Computed values

Compound  Case  Method  Remark  Mean initial-state ΔEB(O 1s) relative to the same atoms with no defect [eV]
a-InGaZnO4 (cooling rate 270 K/ps)  8 O atoms (those within 4 Å of the defect) at an O vacancy (charge 0; the missing O was bonded to 2 In and 1 Ga; nearest metals In at 1.0 Å, In at 2.2 Å, Ga at 2.9 Å, Ga at 3.4 Å and Zn at 3.7 Å)  r2SCAN  not checked against measurements; a learned potential made the glass; the structure isn't a minimum in HSE06  -0.18